First-principles data

Formula, Space group, Method, Result
TiNb2Ga4, "I4/mmm, no. 139", DFT-r2SCAN, real dielectric function ε1(633 nm) 6.2; ε″(633 nm) 23
Pd6SnSb, "P4/mmm, no. 123", DFT-r2SCAN, real dielectric function ε1(633 nm) -8.5; ε″(633 nm) 35
C7H8ClNO2, "P2_1/c, no. 14", r2SCAN+rVV10 shifted to the HSE06 gap, optical absorption edge at 1 μm⁻¹ (direct transitions only) 4.56 eV; calculated onset–gap separation (E_onset − E_gap) 0.09 eV; optical absorption edge at 10 μm⁻¹ (direct transitions only) 4.68 eV; direct-transition absorption coefficient α(589 nm) 0.00 per μm; theoretical maximum power conversion efficiency of a 0.5 μm thick solar cell from direct absorption 0.0 %
CsKAgSb, "P2_1/m, no. 11", DFT-HSE06, calculated band-gap energy 1.52 eV
Sr2NiRh3Sb4, P-4m2, DFT-r2SCAN, "abs. cross section per particle volume (small sphere in water, 400–700 nm) 30 μm²/μm³; abs. cross section per particle volume (small sphere in water, 700–1350 nm) 7.6 μm²/μm³"
Pr2Ir3Ge5, "Ibam, no. 72", DFT-r2SCAN, formation energy from the elements -0.81 eV per atom
CaAu2GaAl, "P4/nmm, no. 129", DFT-r2SCAN, volume per atom 20.2 Å³/atom
Tb2Pd2In, "P4/mbm, no. 127", DFT-r2SCAN, real dielectric function ε1(633 nm) -1.7; ε″(633 nm) 14
RbMgTiF6, Imma, r2SCAN+U, depth of the other spin channel's band edge below the valence band maximum 3.88 eV; opposite-spin conduction band edge above the CBM 0.63 eV
NaSrPaO4, "Imma, no. 74", DFT-r2SCAN, volume per atom 18.5 Å³/atom
Ba2NpHfO6, "C2/m, no. 12", r2SCAN+U, number of electrons in occupied 5d states per Hf atom 1.7; mean energy of the filled hafnium 5d states measured from the valence band edge -4.04 eV; number of electrons in occupied 2p states per O atom 5.0; mean energy of the filled oxygen 2p states measured from the valence band edge -3.08 eV
Zr2Pd3Al, "P6_3/mmc, no. 194", DFT-r2SCAN, mean Bader basin volume V_Bader of Zr 15.6 Å3; mean Bader basin volume V_Bader of Pd 20.8 Å3; mean Bader basin volume V_Bader of Al 9.0 Å3
Ba3YMg4, P4/mmm, DFT-r2SCAN, mean Bader charge on barium atoms 0.87 e; mean Bader charge on yttrium atoms 0.89 e; mean Bader charge on magnesium atoms -0.88 e
Sc2Co3Pd, "P6_3/mmc, no. 194", DFT-r2SCAN, product of resistivity and electron mean free path along the least favourable axis 22.3 ×10⁻¹⁶ Ω m²; transport spin polarization Pt 33 %
Y2Ir3GaSi4, "P-4m2, no. 115", DFT-r2SCAN, "bare plasma frequency ωpl 4.47 eV; vF,rms 5.34 ×10⁵ m/s; ρ0λ product 13.9 ×10⁻¹⁶ Ω m²; ωp,min 2.53 eV; Drude plasma energy (maximum over directions) 5.17 eV; ρλ along the most favorable axis 10.6 ×10⁻¹⁶ Ω m²"
ErCo(CN)6, "P6_3/mmc, no. 194", DFT-r2SCAN, shear elastic modulus 16.6 GPa; Young's modulus 45.6 GPa; Poisson ratio 0.37; mass per unit volume 2.09 g/cm^3; bulk modulus −V(∂P/∂V) 57.1 GPa; elastic anisotropy (universal index) 4.8